Simulation summary

| Compound | Symmetry | Case | Method | DOS near E_F (about ±0.4 eV) [states/eV per atom] |
|---|---|---|---|---|
| trigonal Ru3AsP | P-3m1 | 2/2 SL | rev-vdW-DF2 | 0.673 |